According to PBEsol, the band of the Si-O stretch of O bonded to Hf and Si (mixed with the Hf-O stretch of O bonded to Hf and Si; one mode per cell) at the reacting site before the step O-HfCl3* + tBuOH → O-HfCl2(OtBu)* + HCl (earlier: HfCl4 binds at O-H and loses Cl as HCl) on α-cristobalite SiO2(101) with 4.9 single silanols per nm² (1.6 nm² cell) (remark: not checked against measurements) has an IR intensity per cell with the field normal to the surface of 350 km/mol.
At the r²SCAN+rVV10 level, a cluster of 5 Bi atoms on the clean β-Mo2N(001) surface (lowest form found, unreacted with the surface) (remark: this method missed its lab check; a much lower form may have been missed; the slab's magnetism may be an artefact) shows a per-atom dissociation energy of the supported cluster into isolated adatoms of -0.41 eV, a binding energy of one atom to the rest of the adsorbed cluster, relative to an isolated adatom (positive if bound) of -0.32 eV, an E_bind per atom, free-atom reference (positive = stable) of 3.77 eV and a dissociation energy into adsorbed 3-atom and 2-atom clusters of 0.75 eV.
At the PBEsol on HSE06 geometries level, Al on La's site next to Zr on La's site in hexagonal La2O3 [P-3m1] (charge 0, spin 1/2, about Cs symmetry, nucleus: Zr with 5 O at 2.05 to 2.34 Å and 1 Al at 3.12 Å, part of the defect and with the most spin) (remark: hardly checked against measurements for such a metal; this charge is never the stable one; the orbital term is left out, and may be large; the isotropic part lacks core polarization) shows a ⁹¹Zr anisotropic hyperfine coupling constant b (A∥ = a + 2b) of -6.18 MHz.
At the HSE06 level, a Nb atom occupying an Al lattice site (Nb_Al) in monoclinic Al7N8Sc [Cm] (an ordered alloy, on the 2a site with 4 N neighbours at a mean 1.91 Å) shows an emission FWHM at 300 K for hole capture in charge state +1 of 0.64 eV.
According to HSE06, the Nb–Sr complex (Nb_Hf–Sr_Hf) in monoclinic HfO2 [P2_1/c] (charge 0, spin 1/2, about C1 symmetry, nucleus: O with 1 O at 2.08 Å and 4 Hf at 2.19 to 2.46 Å, 2.08 Å from the atom with the most spin) (remark: this charge is never the stable one) has an integrated p spin density inside the atomic PAW sphere of 0.365 electrons.
At the r²SCAN with semicore states level, an O atom (bonded to 2 Ga and 1 Zn at 1.82 to 2.08 Å) in amorphous In-Ga-Zn-O (In:Ga:Zn = 1:4:1) (defect-free, quenched sample 8) (remark: such values missed their lab check; a learned potential made the glass; the sign means little, as η is near 1) shows a nuclear quadrupole coupling constant C_Q of ¹⁷O of 3.82 MHz.
At the DD-PBE0 + transition-state theory with r²SCAN prefactors level, oxygen vacancy in amorphous mixed In–Zn oxide, metal ratio In:Zn = 1:1 (162-atom sample no. 3) (remark: a learned potential made the glass; not checked against measurements; corrected for the glass's own relaxation) shows an activation energy of the defect's diffusivity at charge +2, 100 to 400 °C of 1.04 eV and a log10 of the diffusion prefactor in cm²/s (charge +2, 100 to 400 °C) of -2.6.
At the HISS level, H interstitial in 1:2:4 (Ga:Sn:Zn) amorphous Ga-Sn-Zn oxide (remark: a learned potential made the glass; not checked against measurements) shows a σ_sites of the minimum single-hop proton hopping barrier to another O, q = +1 of 0.28 eV and a σ(E_a,min) over sites for a single metal-to-metal H hop, q = -1 of 0.48 eV.